First-principles data

Q: What does r2SCAN ΔSCF on r2SCAN+rVV10 geometries give for a surface O atom (bonded to H and Al, and to Si of the adsorbate; donating 2 H bonds to O; 0.3 Å above the adsorbate-free surface's top heavy atom) beside intact adsorbed SiH2Cl2 on (0001)-oriented α-Al₂O₃ with its surface hydroxylated to 15.3 bridging OH per nm² (surface coverage 0.73 nm⁻²) (remark: its lab check passed, but had no case like this; a bond of the surface opens)?
A: The O 1s core-level binding energy (CLBE, from the surface's pre-adsorption vacuum level, aligned to one measured peak) is 537.06 eV, the O 1s relative binding energy (substrate line set to zero) is 2.82 eV, the initial-state contribution to the O 1s core-level shift relative to the substrate peak is 2.42 eV and the core-hole screening contribution to the O 1s BE shift relative to the substrate signal is 0.40 eV.

Task: estimate the r2SCAN ΔSCF on r2SCAN+rVV10 geometries result for an O atom (in a molecule with no bond to the surface; bonded to C and Si; one of 3 alike) of intact adsorbed Si(nPr)(OMe)3 on amorphous SiO₂ with 4.1 Si-CH₃ groups/nm² (surface coverage 0.69 nm⁻²) (remark: its lab check passed, but had no case like this; one small patch, and a learned potential made the glass).
Answer: O 1s core-level binding energy (CLBE, from the surface's pre-adsorption vacuum level, aligned to one measured peak) 537.13 eV, O 1s relative binding energy (substrate line set to zero) -0.21 eV, initial-state contribution to the O 1s core-level shift relative to the substrate peak -0.55 eV and core-hole screening contribution to the O 1s BE shift relative to the substrate signal 0.34 eV

Task: estimate the r2SCAN ΔSCF on r2SCAN+rVV10 geometries result for a surface O atom (bonded to 2 Hf, and to Hf of the adsorbate; 0.6 Å below the adsorbate-free surface's top heavy atom; one of 2 alike) beside the adsorbed product of the step O-H* + Hf(NEtMe)4 → O-Hf(NEtMe)3* + HNEtMe on hydroxyl-covered monoclinic HfO₂(001) with a bridging OH density of 7.6 × 10¹⁴ cm⁻² (surface coverage 0.95 nm⁻²) (remark: its lab check passed, but had no case like this; the product may have lower forms).
Answer: O 1s core-level binding energy (CLBE, from the surface's pre-adsorption vacuum level, aligned to one measured peak) 534.84 eV, O 1s relative binding energy (substrate line set to zero) -0.46 eV, initial-state contribution to the O 1s core-level shift relative to the substrate peak -0.46 eV and core-hole screening contribution to the O 1s BE shift relative to the substrate signal 0.00 eV